Calculations on ordered TiPtSe3.5Te0.5 (Pm) with rVV10 yield a density of electronic states g(E) within roughly 0.4 eV on either side of the Fermi level of 0.449 states/eV per atom. Calculations on MgSc4C2S (11-20) (P-6m2) (5.0 Å thick film) with DFT (PBEsol) yield an E_vac − E_F of 3.14 eV. Calculations on CdZn2S2Se (10-10) (P63mc) (10.3 Å thick film) with SevenNet-l3i5 (machine-learned potential) yield a surface energy γ of 0.28 J/m2. With BEEF-vdW, we obtain for Zn replacing Ga in ordered Ga0.5Al0.5Te (P-6m2) (site fraction 1/8) (remark: doubtful: the moment doesn't fit the electron count, so bands are partly filled on this k-mesh) a calculated largest gap near E_F of 0.401 eV and a calculated energy separation between the highest filled and lowest empty states of 0.000 eV. Calculations on TaMo7N8 (Cm) with DFT (r2SCAN) yield a density of electronic states g(E) within roughly 0.4 eV on either side of the Fermi level of 0.379 states/eV per atom. With DFT (PBEsol), we obtain for Ta3WMo2N4 (P4mm) a density of electronic states g(E) within roughly 0.4 eV on either side of the Fermi level of 0.335 states/eV per atom. Calculations on LaW8C9 (R3m) (far pair) with BEEF-vdW (remark: doubtful: it includes the strain energy of another functional's geometry) yield an E_int of the pair (< 0 for attraction) of -0.879 eV. Calculations on zinc-blende MnSe (F-43m) with hybrid DFT (HSE06) yield a net magnetic moment μ of 2.50 μB/atom.